formula  symmetry  method  result
BiU₂N₂  I4/mmm  r²SCAN  unscreened plasma energy of the conduction electrons 1.76 eV; energy of the lowest-lying plasmon 16.38 eV; solar absorptivity of the opaque material 55 %; visible light transmittance of a 10 nm film 27 %; mean ε2 over 800–2500 nm (interband only, no Drude term) 18
Nb₅GaP₂  I4/mcm  r²SCAN  unscreened plasma energy of the conduction electrons 4.05 eV; lowest bare plasma energy over all polarisations 3.98 eV; energy of the lowest-lying plasmon 20.42 eV; plasmonic quality factor −ε1/ε2 at 633 nm 0.02; solar absorptivity of the opaque material 41 %; visible light transmittance of a 10 nm film 22 %
Sr3Pd8Zn  R3m  r²SCAN  unscreened plasma energy of the conduction electrons 3.14 eV; lowest bare plasma energy over all polarisations 2.88 eV; energy of the lowest-lying plasmon 9.07 eV; plasmonic quality factor −ε1/ε2 at 633 nm 0.37; solar absorptivity of the opaque material 42 %; visible light transmittance of a 10 nm film 30 %
SrGaGe3  P21/m  r²SCAN  unscreened plasma energy of the conduction electrons 3.30 eV; lowest bare plasma energy over all polarisations 2.86 eV; energy of the lowest-lying plasmon 14.32 eV; solar absorptivity of the opaque material 54 %; visible light transmittance of a 10 nm film 24 %; spectral extent of optical hyperbolicity 0.02 eV